First-principles data

* Bi2O2Se (I4/mmm), sheared by +1.5% between the [001] and [110] axes: HSE06 hybrid DFT average nearest-neighbor distance ⟨dNN⟩ 2.485 Å, d_min(Se–first shell) 3.234 Å, distance from Se to its farthest first-shell neighbor 3.876 Å
* CdGeO3 (R-3), at the lattice parameters of ZnGeO3: r2SCAN meta-GGA average nearest-neighbor distance ⟨dNN⟩ 1.877 Å, average of the 3 shortest interatomic distances from the Cd site 2.091 Å
* chalcopyrite CuBS2, uniaxial strain ∥ [001]: +4.5%, transverse dimensions constant: DFT (PBEsol) average nearest-neighbor distance ⟨dNN⟩ 2.044 Å, d_min(B–first shell) 1.970 Å, distance from B to its farthest first-shell neighbor 1.970 Å
* ordered Pd4Te0.5S0.5 (P-4), (001) in-plane biaxial strain of -2.4%, no out-of-plane cell relaxation: r2SCAN meta-GGA average nearest-neighbor distance ⟨dNN⟩ 2.396 Å, d_min(S–first shell) 2.360 Å, distance from S to its farthest first-shell neighbor 2.408 Å
* Mg6TiO8 (Fm-3m), +1.5% uniaxial strain along [001], other dimensions held: HSE06 hybrid DFT average nearest-neighbor distance ⟨dNN⟩ 2.033 Å, d_min(O–first shell) 1.945 Å, distance from O to its farthest first-shell neighbor 2.143 Å
* GaCdSc2 (Fm-3m), at the lattice parameters of Sc2ZnGa: r2SCAN meta-GGA average nearest-neighbor distance ⟨dNN⟩ 2.884 Å, average of the 8 shortest interatomic distances from the Cd site 2.884 Å
* AlIn3P3Sb (R3m), at the lattice parameters of In3AlAs3Sb: r2SCAN meta-GGA average nearest-neighbor distance ⟨dNN⟩ 2.621 Å, average of the 4 shortest interatomic distances from the P site 2.620 Å
* lithium niobate-type TiMgO3, uniaxial strain ∥ [11-20]: +2%, transverse dimensions constant: r2SCAN meta-GGA average nearest-neighbor distance ⟨dNN⟩ 1.894 Å, d_min(Mg–first shell) 2.059 Å, distance from Mg to its farthest first-shell neighbor 2.167 Å
* Zn2HgCdSe4 (P-42m), sheared by +3% between the [110] and [001] axes: HSE06 hybrid DFT average nearest-neighbor distance ⟨dNN⟩ 2.522 Å, d_min(Cd–first shell) 2.637 Å, distance from Cd to its farthest first-shell neighbor 2.651 Å
* Cu8Ru3Ni (P-3m1), at the lattice parameters of Co3NiCu8: r2SCAN meta-GGA average nearest-neighbor distance ⟨dNN⟩ 2.470 Å, average of the 12 shortest interatomic distances from the Ru site 2.534 Å
* ordered In0.25Al0.75As (Pmm2), at the lattice parameters of InAl3P4: r2SCAN meta-GGA average nearest-neighbor distance ⟨dNN⟩ 2.392 Å, average of the 4 shortest interatomic distances from the As site 2.418 Å
* Nb2Ge3 (I4/mmm), on the lattice of W2Ge3: r2SCAN meta-GGA average nearest-neighbor distance ⟨dNN⟩ 2.701 Å, average of the 14 shortest interatomic distances from the Nb site 2.890 Å
* Hg4STe3 (Cm), on the lattice of Cd4STe3: r2SCAN meta-GGA average nearest-neighbor distance ⟨dNN⟩ 2.688 Å, average of the 4 shortest interatomic distances from the Hg site 2.770 Å
* Al9Pt2Sr (P6/mmm), at the lattice parameters of SrCo2Al9: r2SCAN meta-GGA average nearest-neighbor distance ⟨dNN⟩ 2.538 Å, average of the 9 shortest interatomic distances from the Pt site 2.505 Å
* ZrIr2Ga (I4/mmm), on the lattice of TiIr2Ga: r2SCAN meta-GGA average nearest-neighbor distance ⟨dNN⟩ 2.668 Å, average of the 12 shortest interatomic distances from the Zr site 2.740 Å
* CaHN (I4mm), on the lattice of SrHN: r2SCAN meta-GGA average nearest-neighbor distance ⟨dNN⟩ 1.473 Å, average of the 10 shortest interatomic distances from the Ca site 2.679 Å
* Li5HF4 (R-3m), (0001) in-plane biaxial strain of +3%, no out-of-plane cell relaxation: r2SCAN meta-GGA average nearest-neighbor distance ⟨dNN⟩ 2.036 Å, d_min(F–first shell) 2.033 Å, distance from F to its farthest first-shell neighbor 2.034 Å
* CdMoF6 (R-3): r2SCAN meta-GGA average nearest-neighbor distance ⟨dNN⟩ 1.994 Å, unit-cell edge length c 15.00 Å, average of the 6 shortest interatomic distances from the Cd site 2.228 Å
* Nb2TaTi (F-43m), at the lattice parameters of TiTaW2: r2SCAN meta-GGA average nearest-neighbor distance ⟨dNN⟩ 2.773 Å, average of the 8 shortest interatomic distances from the Nb site 2.773 Å
* 1T-VSe2, uniaxial strain ∥ [0001]: +2%, transverse dimensions constant: r2SCAN+D3(BJ) average nearest-neighbor distance ⟨dNN⟩ 2.492 Å, d_min(V–first shell) 2.492 Å, distance from V to its farthest first-shell neighbor 2.492 Å
* zinc-blende CdSe (F-43m), (110) in-plane biaxial strain of +2.4%, no out-of-plane cell relaxation: r2SCAN meta-GGA average nearest-neighbor distance ⟨dNN⟩ 2.695 Å, d_min(Se–first shell) 2.695 Å, distance from Se to its farthest first-shell neighbor 2.706 Å
* Al2AuPt3Y2 (P3m1), at the lattice parameters of Y2Pt3NiAl2: r2SCAN meta-GGA average nearest-neighbor distance ⟨dNN⟩ 2.652 Å, average of the 11 shortest interatomic distances from the Au site 2.869 Å
* GaAl2Zr6C3 (C2/m), (001) in-plane biaxial strain of -3%, no out-of-plane cell relaxation: r2SCAN meta-GGA average nearest-neighbor distance ⟨dNN⟩ 2.436 Å, d_min(Zr–first shell) 2.260 Å, distance from Zr to its farthest first-shell neighbor 2.269 Å
* CuNi5 (P4/mmm), at the lattice parameters of Ni5Ag: r2SCAN meta-GGA average nearest-neighbor distance ⟨dNN⟩ 2.512 Å, average of the 12 shortest interatomic distances from the Cu site 2.580 Å
* NaH3N3C3O3Cl (R3m), (0001) in-plane biaxial strain of -2.25%, no out-of-plane cell relaxation: r2SCAN meta-GGA average nearest-neighbor distance ⟨dNN⟩ 1.274 Å, d_min(N–first shell) 1.028 Å, distance from N to its farthest first-shell neighbor 1.028 Å
* ZrGeSb (P4/nmm), uniaxial strain ∥ [001]: +2%, transverse dimensions constant: r2SCAN meta-GGA average nearest-neighbor distance ⟨dNN⟩ 2.867 Å, d_min(Ge–first shell) 2.704 Å, distance from Ge to its farthest first-shell neighbor 2.919 Å
* AlWO4 (C2/m), sheared by +1.5% between the [100] and [010] axes: HSE06 hybrid DFT average nearest-neighbor distance ⟨dNN⟩ 1.895 Å, d_min(Al–first shell) 1.886 Å, distance from Al to its farthest first-shell neighbor 1.919 Å
* Ra2NaO6Br (Fm-3m), (001) in-plane biaxial strain of -1.5%, no out-of-plane cell relaxation: HSE06 hybrid DFT average nearest-neighbor distance ⟨dNN⟩ 2.062 Å, d_min(O–first shell) 1.775 Å, distance from O to its farthest first-shell neighbor 1.781 Å
* RbGaAsH (P3m1), on the lattice of RbAlAsH: r2SCAN meta-GGA average nearest-neighbor distance ⟨dNN⟩ 2.112 Å, average distance from the Ga site to the atoms in its nearest-neighbour shell 1.631 Å
* Ga5BP6 (Pmm2), at the lattice parameters of Ga5BAs6: r2SCAN meta-GGA average nearest-neighbor distance ⟨dNN⟩ 2.313 Å, average distance from the P site to the atoms in its nearest-neighbour shell 2.372 Å
* In3PAs2 (P3m1), on the lattice of In3PSb2: r2SCAN meta-GGA average nearest-neighbor distance ⟨dNN⟩ 2.728 Å, average of the 4 shortest interatomic distances from the As site 2.764 Å
* BaCsF3 (R3c), at the lattice parameters of FrBaF3: HSE06 hybrid DFT average nearest-neighbor distance ⟨dNN⟩ 2.678 Å, average of the 6 shortest interatomic distances from the Cs site 3.120 Å